First-principles data

Crystal; Symmetry; Functional; Result
BaAg4O3; P1; r²SCAN; "ρ 7.53 g/cc; ΔE vs. competing phases 25 meV/atom; cohesive energy (E_coh) 3.61 eV/atom; total density of states (TDOS) at EF 0.12 per eV per atom"
CoOF; No. 31; r²SCAN; "largest atomic magnetic moment 2.61 μB; volume magnetization μ0M 0.00 T; min(E_non-FM) − EFM -188.4 meV per magnetic atom"
SrLaGaTcO6; No. 215; HSE; "theoretical Eg (direct) 3.04 eV; ρ 6.77 g/cc"
LuAl3O6; P21/c; r²SCAN; net magnetization 0.00 μ_B/atom